Relaxed structures from a DFT study of C on P's site at the P core of the 30° Shockley partial in GaP (F-43m)

They can include metastable forms and reference structures, such as a clean host or a free molecule. Learned potentials proposed many of the starting structures, and made any amorphous part.

The defect in the dipole's cell (CGa288P287, charge -3), relaxed in r2SCAN:
576
Lattice="20.6184 -18.908 0.9328 19.5518 18.908 -0.8187 0 0 15.4207" pbc="T T T"
P 12.014 9.038 -0.341
Ga 27.652 9.893 -0.274
P 16.526 5.88 -0.175
Ga 25.45 6.699 -0.196
P 18.739 9.028 -0.154
P 25.436 9.056 -0.199
Ga 14.257 9.818 -0.222
P 14.284 12.187 -0.196
Ga 16.576 3.515 -0.113
Ga 23.287 3.54 -0.093
P 23.232 5.899 -0.145
Ga 18.757 6.667 -0.143
Ga 20.969 9.816 -0.148
P 20.973 12.174 -0.112
Ga 16.528 12.968 -0.123
Ga 23.201 12.964 -0.135
P 23.23 15.318 -0.058
Ga 14.576 0.339 0.039
P 16.588 15.329 -0.04
Ga 18.832 16.129 -0.012
P 12.437 -0.536 0.118
Ga 25.821 -2.747 0.229
Ga 12.188 -2.96 0.291
P 28.167 -6.672 0.392
Ga 10.329 -5.716 0.44
C 10.333 -3.732 0.432
P 30.424 -3.447 0.389
Ga 30.407 -5.836 0.482
P 8.127 -6.679 0.577
Ga 5.904 -2.808 0.715
Ga 32.694 -2.699 0.828
P 5.933 -0.435 0.921
Ga 3.787 0.399 0.961
P 39.609 -0.409 1.065
Ga 37.419 0.398 1.12
P 32.865 -0.351 1.229
P 4.069 2.758 1.178
Ga 6.357 3.493 1.274
P 6.394 5.874 1.345
Ga 33.162 3.613 1.443
P 33.198 5.961 1.476
Ga 8.645 6.646 1.511
P 9.245 -0.669 1.647
P 10.987 2.674 1.635
P 30.95 2.892 1.608
Ga 28.76 6.747 1.608
P 28.748 9.086 1.628
Ga 10.893 9.854 1.561
Ga 13.207 3.508 1.734
P 13.161 5.88 1.659
P 26.561 5.909 1.723
Ga 15.395 6.669 1.738
P 15.385 9.035 1.718
Ga 24.311 9.827 1.736
P 17.726 2.742 1.835
P 24.404 2.75 1.839
Ga 19.943 3.529 1.846
Ga 26.612 3.549 1.775
P 19.887 5.889 1.791
Ga 22.11 6.677 1.782
P 22.087 9.034 1.774
Ga 17.621 9.818 1.771
P 17.636 12.18 1.806
P 24.31 12.176 1.771
Ga 19.87 12.968 1.826
P 28.883 -0.388 1.882
Ga 24.529 0.391 1.937
P 19.916 15.327 1.906
Ga 22.149 16.127 1.89
P 15.682 -0.413 1.992
P 22.32 -0.404 1.974
Ga 11.321 0.332 1.974
Ga 17.871 0.383 1.97
P 18.005 -16.141 2.125
Ga 20.234 -15.346 2.099
P 20.226 -3.545 2.105
Ga 9.384 -3.039 2.071
Ga 15.733 -2.773 2.095
Ga 22.448 -2.762 2.109
P 20.296 -12.983 2.17
Ga 15.863 -12.176 2.222
Ga 22.532 -12.202 2.188
P 15.866 -9.823 2.243
P 22.55 -9.837 2.209
Ga 18.086 -9.042 2.204
P 18.064 -6.686 2.184
P 24.777 -6.694 2.225
Ga 20.284 -5.904 2.172
P 13.536 -3.581 2.161
P 26.969 -3.536 2.199
Ga 29.201 -2.708 2.24
Ga 30.936 0.634 2.241
Ga 24.789 -9.061 2.26
Ga 11.418 -9.043 2.329
P 11.4 -6.711 2.312
Ga 13.606 -5.924 2.253
Ga 27.013 -5.9 2.293
P 29.279 -9.872 2.397
P 31.532 -6.669 2.445
Ga 6.978 -5.93 2.505
P 7.072 -3.597 2.557
Ga 33.784 -5.912 2.654
P 33.837 -3.548 2.738
Ga 36.105 -2.777 2.831
Ga 7.278 0.281 2.797
P 2.682 -0.412 2.859
Ga 0.507 0.4 2.915
P 36.327 -0.417 3.036
Ga 34.139 0.367 3.131
P 7.527 2.655 3.183
P 34.244 2.758 3.328
Ga 32.092 6.752 3.42
Ga 9.797 3.419 3.505
Ga 29.885 3.709 3.547
P 9.779 5.824 3.463
P 29.857 6.03 3.538
P 12.016 9.041 3.513
Ga 12.012 6.655 3.562
Ga 14.258 9.825 3.634
Ga 27.637 9.855 3.575
P 14.365 2.737 3.698
P 27.726 2.764 3.697
Ga 16.586 3.528 3.743
P 16.534 5.891 3.68
P 23.23 5.893 3.709
Ga 18.762 6.674 3.712
Ga 25.447 6.692 3.656
P 18.745 9.035 3.699
P 25.422 9.044 3.654
Ga 20.975 9.823 3.706
P 14.279 12.195 3.662
P 20.985 12.182 3.74
Ga 16.524 12.971 3.737
Ga 23.215 12.977 3.71
Ga 27.797 0.38 3.825
P 21.071 2.744 3.785
Ga 23.283 3.534 3.761
P 16.577 15.333 3.828
P 23.275 15.331 3.772
P 18.991 -0.402 3.911
P 25.602 -0.403 3.903
Ga 14.534 0.375 3.888
Ga 21.196 0.384 3.891
Ga 18.822 16.13 3.851
P 21.33 -16.14 4.02
Ga 23.583 -15.354 4.043
P 16.872 -3.545 4.038
Ga 19.086 -2.761 4.017
P 12.358 -0.435 3.956
Ga 16.902 -15.345 4.07
P 16.96 -12.981 4.135
P 23.644 -12.988 4.117
Ga 19.185 -12.196 4.106
P 19.198 -9.833 4.13
Ga 21.427 -9.051 4.132
P 21.409 -6.69 4.11
Ga 16.941 -5.9 4.111
Ga 23.64 -5.911 4.137
P 23.583 -3.55 4.061
Ga 12.451 -2.804 4.096
Ga 25.811 -2.754 4.093
Ga 25.898 -12.229 4.195
P 25.92 -9.85 4.2
Ga 14.752 -9.04 4.182
P 14.734 -6.693 4.171
P 28.17 -6.672 4.246
P 10.274 -3.626 4.194
P 30.438 -3.445 4.24
P 12.532 -9.813 4.251
Ga 28.162 -9.056 4.3
Ga 10.319 -5.951 4.262
Ga 30.411 -5.836 4.335
P 8.084 -6.714 4.418
Ga 5.965 -2.77 4.517
Ga 32.73 -2.731 4.672
P 6.041 -0.414 4.71
Ga 31.004 0.631 4.723
Ga 3.864 0.378 4.762
P 39.571 -0.408 4.946
Ga 37.377 0.397 5.01
P 4.088 2.746 5.02
P 33.052 -0.409 5.078
Ga 6.381 3.461 5.11
P 6.404 5.856 5.187
Ga 33.181 3.622 5.276
P 33.203 5.97 5.328
P 30.985 2.877 5.425
Ga 8.65 6.64 5.358
Ga 10.894 9.854 5.415
P 9.079 -0.551 5.497
P 10.984 2.677 5.499
P 13.162 5.884 5.516
Ga 28.755 6.755 5.491
P 28.744 9.093 5.495
Ga 13.198 3.51 5.592
Ga 26.603 3.553 5.613
P 19.888 5.89 5.647
P 26.556 5.912 5.579
Ga 15.396 6.672 5.592
Ga 22.111 6.677 5.637
P 15.389 9.038 5.571
P 22.086 9.034 5.63
Ga 17.625 9.82 5.624
Ga 24.309 9.827 5.592
P 24.309 12.178 5.623
P 29.06 -0.338 5.728
P 17.725 2.747 5.693
P 24.396 2.75 5.695
Ga 19.944 3.53 5.703
P 17.645 12.181 5.658
Ga 19.881 12.972 5.676
Ga 22.181 16.132 5.725
P 15.657 -0.401 5.839
P 22.296 -0.406 5.843
Ga 17.856 0.387 5.82
Ga 24.496 0.39 5.816
P 19.941 15.331 5.751
Ga 11.167 0.312 5.859
P 17.995 -16.141 5.984
Ga 20.227 -15.347 5.957
P 20.294 -12.983 6.027
Ga 22.53 -12.199 6.043
P 18.061 -6.682 6.044
Ga 20.282 -5.903 6.03
P 13.56 -3.553 6.043
P 20.216 -3.545 5.962
Ga 15.757 -2.761 5.966
Ga 22.439 -2.764 5.967
Ga 15.867 -12.172 6.078
P 15.866 -9.82 6.102
P 22.552 -9.834 6.064
Ga 24.792 -9.057 6.112
Ga 18.085 -9.039 6.061
P 24.785 -6.688 6.079
Ga 13.608 -5.906 6.098
Ga 27.023 -5.888 6.146
P 26.991 -3.519 6.052
Ga 29.23 -2.676 6.088
P 29.282 -9.877 6.25
Ga 11.42 -9.051 6.2
P 11.404 -6.714 6.197
Ga 9.183 -2.768 6.15
P 31.53 -6.668 6.302
Ga 6.978 -5.93 6.367
P 6.988 -3.595 6.436
Ga 33.781 -5.91 6.519
P 33.827 -3.544 6.617
Ga 36.092 -2.765 6.7
P 2.738 -0.406 6.681
Ga 7.311 0.304 6.723
Ga 0.553 0.396 6.75
P 36.261 -0.4 6.934
Ga 34.054 0.428 7.052
P 7.51 2.685 7.063
P 34.231 2.795 7.193
P 9.779 5.833 7.321
Ga 32.089 6.741 7.279
Ga 9.783 3.431 7.355
Ga 29.89 3.604 7.383
P 29.872 5.959 7.385
Ga 12.012 6.66 7.417
P 12.019 9.044 7.369
Ga 27.63 9.866 7.433
P 27.707 2.778 7.542
P 16.532 5.893 7.536
Ga 25.443 6.69 7.514
P 25.419 9.044 7.511
Ga 14.262 9.824 7.488
P 14.289 12.192 7.515
Ga 27.873 0.425 7.619
P 14.359 2.74 7.555
P 21.068 2.744 7.644
Ga 16.58 3.53 7.6
Ga 23.283 3.536 7.619
P 23.225 5.894 7.567
Ga 18.761 6.674 7.568
P 18.745 9.036 7.556
Ga 20.974 9.824 7.562
P 20.985 12.183 7.596
Ga 16.534 12.972 7.588
Ga 23.215 12.977 7.567
P 23.255 15.333 7.64
P 25.66 -0.392 7.729
Ga 14.513 0.377 7.747
P 16.601 15.333 7.673
Ga 18.852 16.13 7.7
P 12.332 -0.413 7.818
P 18.962 -0.4 7.774
Ga 21.171 0.384 7.755
P 21.343 -16.142 7.867
Ga 23.595 -15.357 7.881
Ga 16.903 -15.342 7.932
P 16.873 -3.541 7.91
P 23.588 -3.545 7.912
Ga 19.086 -2.759 7.881
Ga 25.819 -2.747 7.94
P 16.961 -12.979 7.993
P 23.65 -12.99 7.965
Ga 19.186 -12.194 7.963
Ga 25.904 -12.231 8.033
P 25.921 -9.852 8.048
P 19.201 -9.832 7.985
Ga 21.43 -9.05 7.987
Ga 14.745 -9.036 8.038
P 14.719 -6.683 8.027
P 21.414 -6.688 7.964
Ga 16.934 -5.898 7.97
Ga 23.645 -5.907 7.989
Ga 12.428 -2.768 7.967
P 12.526 -9.818 8.122
P 28.168 -6.674 8.101
Ga 10.294 -5.917 8.128
P 10.249 -3.589 8.111
P 30.424 -3.448 8.1
Ga 28.163 -9.058 8.151
Ga 30.408 -5.837 8.192
P 8.075 -6.706 8.28
Ga 5.93 -2.762 8.405
Ga 32.694 -2.699 8.539
P 6.027 -0.402 8.592
Ga 3.855 0.389 8.622
P 39.63 -0.409 8.789
Ga 37.435 0.396 8.839
P 32.864 -0.352 8.942
P 4.08 2.756 8.875
Ga 6.361 3.505 8.957
P 6.396 5.885 9.045
Ga 33.162 3.616 9.155
P 33.197 5.965 9.192
Ga 8.649 6.647 9.213
P 30.95 2.894 9.319
Ga 28.759 6.751 9.32
P 28.743 9.092 9.34
Ga 10.895 9.855 9.271
P 10.974 2.683 9.354
Ga 13.19 3.511 9.448
P 13.16 5.885 9.372
P 26.56 5.911 9.433
Ga 15.394 6.672 9.449
P 15.388 9.039 9.429
Ga 24.307 9.825 9.449
P 9.081 -0.553 9.506
P 17.716 2.744 9.549
P 24.404 2.75 9.549
Ga 26.612 3.55 9.486
P 19.883 5.888 9.503
Ga 22.107 6.675 9.495
P 22.084 9.033 9.486
Ga 17.625 9.822 9.481
P 17.645 12.185 9.516
P 24.305 12.176 9.482
Ga 19.882 12.974 9.535
P 28.884 -0.388 9.591
Ga 24.528 0.391 9.646
Ga 19.937 3.527 9.559
P 19.945 15.335 9.619
Ga 22.189 16.134 9.603
P 15.612 -0.399 9.717
P 22.319 -0.405 9.682
Ga 11.164 0.327 9.742
Ga 17.823 0.384 9.687
P 18.011 -16.142 9.835
Ga 20.241 -15.349 9.807
P 20.221 -3.545 9.819
Ga 15.739 -2.758 9.833
Ga 22.444 -2.763 9.821
P 20.3 -12.986 9.88
Ga 15.863 -12.175 9.933
Ga 22.536 -12.204 9.894
P 22.553 -9.839 9.917
Ga 18.085 -9.041 9.914
P 18.064 -6.684 9.895
P 24.779 -6.696 9.932
Ga 20.285 -5.904 9.882
P 13.536 -3.543 9.91
P 26.97 -3.537 9.908
Ga 29.201 -2.708 9.949
P 15.865 -9.822 9.954
Ga 24.791 -9.063 9.963
Ga 13.595 -5.895 9.959
Ga 27.014 -5.901 10.001
Ga 30.936 0.635 9.951
P 29.283 -9.871 10.106
Ga 11.41 -9.024 10.064
P 11.381 -6.676 10.069
Ga 9.177 -2.767 10.102
P 31.534 -6.667 10.155
Ga 6.973 -5.939 10.236
P 6.986 -3.605 10.3
Ga 33.787 -5.911 10.364
P 33.841 -3.547 10.448
Ga 36.111 -2.777 10.541
P 2.767 -0.403 10.567
Ga 0.565 0.394 10.628
Ga 7.265 0.361 10.551
P 36.331 -0.417 10.747
Ga 34.142 0.366 10.841
P 7.483 2.719 10.909
P 34.248 2.757 11.036
Ga 32.089 6.761 11.134
Ga 9.766 3.431 11.202
P 9.774 5.832 11.179
P 29.856 6.034 11.249
P 12.016 9.041 11.226
Ga 29.885 3.711 11.258
Ga 12.009 6.655 11.274
Ga 14.258 9.825 11.345
Ga 27.637 9.857 11.291
P 14.344 2.729 11.414
P 27.726 2.765 11.407
P 16.526 5.885 11.393
P 23.229 5.893 11.42
Ga 18.757 6.67 11.424
Ga 25.447 6.693 11.367
P 18.743 9.032 11.411
P 25.421 9.046 11.366
Ga 20.974 9.822 11.419
P 14.281 12.196 11.372
Ga 16.527 12.972 11.446
Ga 23.218 12.976 11.429
Ga 27.799 0.381 11.534
P 21.07 2.742 11.495
Ga 16.572 3.52 11.459
Ga 23.283 3.534 11.471
P 20.987 12.183 11.453
P 16.584 15.334 11.536
P 23.284 15.335 11.513
P 18.985 -0.404 11.608
P 25.604 -0.403 11.611
Ga 14.456 0.367 11.642
Ga 21.192 0.383 11.595
Ga 18.832 16.13 11.557
P 21.343 -16.142 11.728
Ga 23.592 -15.357 11.74
Ga 19.081 -2.763 11.735
P 12.241 -0.428 11.746
Ga 16.906 -15.347 11.779
P 16.964 -12.983 11.843
P 23.649 -12.989 11.825
Ga 19.188 -12.198 11.814
P 19.201 -9.835 11.838
Ga 21.43 -9.053 11.841
P 21.412 -6.692 11.818
Ga 16.938 -5.9 11.819
Ga 23.642 -5.913 11.845
P 23.585 -3.552 11.769
P 16.865 -3.545 11.768
Ga 25.813 -2.755 11.802
Ga 25.898 -12.217 11.893
P 25.92 -9.842 11.906
Ga 14.749 -9.034 11.888
P 14.728 -6.686 11.87
P 30.438 -3.444 11.949
Ga 12.415 -2.788 11.859
P 12.528 -9.801 11.975
Ga 28.163 -9.053 12.007
P 28.171 -6.67 11.955
Ga 10.283 -5.882 12.03
Ga 30.412 -5.835 12.045
P 8.072 -6.711 12.148
P 10.213 -3.53 12.095
Ga 5.983 -2.793 12.291
Ga 32.73 -2.731 12.38
Ga 31.002 0.632 12.432
P 6.119 -0.425 12.459
Ga 3.915 0.387 12.506
P 39.591 -0.407 12.646
Ga 37.39 0.397 12.714
P 4.087 2.758 12.736
P 33.049 -0.409 12.785
Ga 6.354 3.524 12.82
P 6.394 5.896 12.904
Ga 33.183 3.619 12.982
P 33.206 5.965 13.033
P 30.986 2.877 13.134
Ga 8.647 6.652 13.07
Ga 10.894 9.857 13.126
P 10.934 2.649 13.22
P 13.146 5.862 13.23
Ga 28.756 6.759 13.203
P 28.745 9.097 13.209
Ga 13.175 3.481 13.309
Ga 26.604 3.555 13.323
P 26.558 5.915 13.29
Ga 15.384 6.657 13.305
Ga 22.109 6.674 13.348
P 15.381 9.027 13.282
P 22.083 9.029 13.342
Ga 17.619 9.813 13.336
Ga 24.307 9.819 13.308
P 24.298 12.167 13.344
P 29.06 -0.338 13.438
P 17.723 2.739 13.401
P 24.398 2.751 13.404
Ga 19.942 3.526 13.413
P 19.885 5.886 13.357
P 17.641 12.176 13.369
Ga 19.876 12.968 13.388
Ga 22.169 16.13 13.45
P 15.671 -0.417 13.535
P 22.3 -0.407 13.545
Ga 17.864 0.38 13.521
Ga 24.499 0.39 13.523
P 19.931 15.329 13.466
P 18.001 -16.141 13.693
Ga 20.234 -15.349 13.665
P 20.297 -12.985 13.736
P 18.063 -6.686 13.748
Ga 20.283 -5.906 13.737
P 20.223 -3.548 13.67
Ga 15.721 -2.775 13.696
Ga 22.443 -2.765 13.675
Ga 11.157 0.318 13.75
Ga 15.869 -12.173 13.783
Ga 22.533 -12.201 13.751
P 15.868 -9.821 13.805
P 22.553 -9.835 13.774
Ga 24.793 -9.057 13.823
Ga 18.087 -9.042 13.767
P 24.786 -6.688 13.79
Ga 13.6 -5.91 13.798
P 13.516 -3.567 13.793
P 26.992 -3.519 13.761
Ga 29.23 -2.675 13.797
Ga 11.411 -9.02 13.921
P 11.39 -6.68 13.935
Ga 27.023 -5.888 13.856
P 29.281 -9.868 13.962
P 31.53 -6.666 14.012
Ga 6.965 -5.956 14.112
Ga 33.781 -5.909 14.228
P 7.018 -3.623 14.203
P 33.826 -3.544 14.325
Ga 9.311 -3.017 14.302
Ga 36.09 -2.765 14.405
P 2.746 -0.406 14.4
Ga 0.555 0.397 14.458
Ga 7.091 0.354 14.48
P 36.26 -0.399 14.633
P 9.17 -0.652 14.8
Ga 34.053 0.427 14.756
P 7.467 2.706 14.763
P 34.232 2.793 14.901
P 9.766 5.832 15.035
Ga 32.091 6.732 14.981
Ga 9.762 3.434 15.074
Ga 29.89 3.602 15.092
P 29.873 5.956 15.094
Ga 12.006 6.653 15.13
Ga 27.872 0.424 15.329
P 14.355 2.705 15.264
P 27.706 2.777 15.252
P 25.66 -0.392 15.439
P 21.074 2.745 15.351
P 18.982 -0.403 15.47
Ga 21.185 0.384 15.459
P 21.34 -16.141 15.581
Ga 23.589 -15.355 15.6
Ga 16.903 -15.341 15.639
P 16.883 -3.552 15.61
P 23.591 -3.545 15.622
Ga 19.092 -2.762 15.585
P 16.961 -12.978 15.7
P 23.647 -12.989 15.679
Ga 19.186 -12.194 15.671
P 19.201 -9.832 15.693
Ga 21.43 -9.051 15.697
Ga 14.749 -9.041 15.743
P 14.723 -6.693 15.727
P 21.414 -6.689 15.673
Ga 16.934 -5.908 15.675
Ga 23.645 -5.908 15.7
Ga 25.897 -12.223 15.759
P 12.534 -9.831 15.816
P 25.919 -9.847 15.766
Ga 28.161 -9.055 15.865
